First-principles data

According to r²SCAN, Ac5TlAl5 (P-6m2) has a formation energy from the elements of -0.40 eV atom⁻¹. According to r²SCAN, Sr2Mg3Ag (R-3m) has a formation energy from the elements of -0.13 eV atom⁻¹. According to r²SCAN, Ba2RhIn2 (C2/m) has a formation energy from the elements of -0.51 eV atom⁻¹. At the r²SCAN level, RbLi2SnF8 (P-1) shows a formation energy from the elements of -2.72 eV atom⁻¹. At the r²SCAN level, NaMoO3(IO3) (P21) shows a formation energy from the elements of -1.45 eV atom⁻¹. According to r²SCAN+U, Tl2NiTiO6 (C2/m) has a formation energy from the elements of -1.62 eV atom⁻¹. According to r²SCAN, Cs2PdIrO4 (Amm2) has a formation energy from the elements of -1.10 eV atom⁻¹. According to r²SCAN, Mg5PdIn2 (I4/mmm) has a formation energy from the elements of -0.23 eV atom⁻¹. According to r²SCAN, Sc2MnB6 (Pbam) has a formation energy from the elements of -0.80 eV atom⁻¹. At the r²SCAN level, Sr2Zn3Ge (Fmmm) shows a formation energy from the elements of -0.41 eV atom⁻¹. At the r²SCAN+rVV10 level, YbMg2Bi2 (P-3m1) shows a formation energy from the elements of -0.65 eV atom⁻¹. According to r²SCAN, Ru5GeSi4 (P4/mmm) has a formation energy from the elements of -0.56 eV atom⁻¹.